{"formula": "the gas-phase ligand exchange NbF5 + SiH2Cl2 → NbHF4 + SiHCl2F", "xc": "r2SCAN-D4//ωB97X-D3(BJ)", "remark": "not checked against measurements", "activation enthalpy at 298 K relative to the separated reactants on the singlet surface [kJ/mol]": 55.8}
{"formula": "the gas-phase reaction ZrCp2Me2 + NH3 → ZrCpMe2(NH2) + CpH", "xc": "PBE0-D3(BJ)", "remark": "not checked against measurements; the barrier from the reactants' complex may be much higher", "one-step barrier height in enthalpy at 298 K with respect to the free reactants [kJ/mol]": 140.4, "Eyring activation entropy of one step at 298 K and 1 bar, with separated reactants as reference [J/(mol K)]": -139}